Simulation summary

Al1 O4 P1 [I-4, no. 82]
functional: r²SCAN
calculated smallest direct gap: 4.91 eV

Ag1 As1 O5 Tc1 [C2/c, no. 15]
functional: r²SCAN
largest site-resolved magnetic moment: 1.43 Bohr magnetons
magnetization: 0.00 T
energy gain of the FM state over the most stable alternative spin configuration: -248.5 meV per magnetic atom

Fe11 O16 [Cc, no. 9]
functional: r2SCAN+U
density ρ: 4.91 g/cm3
energy relative to competing phases: 66 meV per atom

rhombohedral Al4C3 [R-3m], (0001) surface
functional: r2SCAN+rVV10
valence band maximum below the vacuum level: 4.2 eV

Al1 Ni3 Sn1 [P2/m, no. 10]
functional: r²SCAN
density ρ: 7.93 g/cm3
energy relative to competing phases: 25 meV per atom
atomization energy per atom: 4.54 eV/atom
density of states at the Fermi level: 0.38 per eV per atom

B1 Cs1 O2 [I4/mcm, no. 140], (112) surface
functional: r²SCAN
valence band maximum below the vacuum level: 6.1 eV

Co16 Fe1 Mn7 Si8 [Fm-3m, no. 225]
functional: r²SCAN
largest site-resolved magnetic moment: 3.12 Bohr magnetons
magnetization: 1.37 T
spin polarization ratio at the Fermi energy (absolute value): 100 %
energy gain of the FM state over the most stable alternative spin configuration: 45 meV per magnetic atom

Mn1 O3 Th1 [Pnma, no. 62]
functional: r2SCAN+U
ΔEf: -3.2 eV/atom

ordered LaSb₀.₇₅As₀.₂₅ [Pm-3m, no. 221], (310) surface
functional: r2SCAN+rVV10
surface energy: 0.9 J/m²

BaMgO2 [Pnma]
functional: r²SCAN
density ρ: 5.39 g/cm3
energy relative to competing phases: 101 meV per atom
atomization energy per atom: 5.12 eV/atom

CsLiMgH4 [R3m]
functional: PET-MAD, harmonic, on a structure that the potential relaxed and DFT didn't
minimum optical mode frequency at Γ from a machine-learning force field (MLFF, imaginary modes negative): 50 1/cm
highest Γ-point phonon frequency without LO-TO splitting (machine-learning potential): 1360 1/cm
lowest phonon frequency at cell-doubling wavevectors from a machine-learning potential (negative if imaginary): 27 1/cm
MLIP minimum phonon frequency ω_min (negative if imaginary, otherwise 0): 0 1/cm
maximum phonon frequency (machine-learning potential): 1360 1/cm
MLIP-predicted mean phonon wavenumber: 578 1/cm

La3 Sb1 Se4 Sr1 [P2₁/m, no. 11]
functional: r²SCAN
energy relative to competing phases: 53 meV per atom
atomization energy per atom: 5.04 eV/atom
density of states at the Fermi level: 0.04 per eV per atom

C3 Zr4 [I4₁32, no. 214]
functional: r²SCAN
ΔEf: -0.9 eV/atom

keatite (SiO₂) [P4₃2₁2, no. 96]
functional: PBE0
calculated band gap Eg: 8.3 eV
measured: SiO2 (α-quartz, P3121): band gap = 8.9 eV

Ag4 Cd1 Cs2 F26 Fe6 [R-3m, no. 166]
functional: r²SCAN
remark: the magnetic order is undecided
largest site-resolved magnetic moment: 3.94 Bohr magnetons
magnetization: 0.00 T
energy gain of the FM state over the most stable alternative spin configuration: -76 meV per magnetic atom

GeWTe3 [Pnma]
functional: r2SCAN+rVV10
net spin moment: 0.0 μB/atom